DFT results

Mn1 Pd8 (I4/mmm), biaxially strained by -1.5% in the (110) plane, cell otherwise fixed | HSE06 hybrid DFT | density of states within about 0.2 eV of the Fermi energy: 0.420 states/eV per atom | spin polarisation in the vicinity of the Fermi level: -58.77 % | largest on-site spin moment: 4.399 μ_B | strain energy: 7.911 meV per atom | direction-averaged in-plane stress σip (positive for tension): -5.905 GPa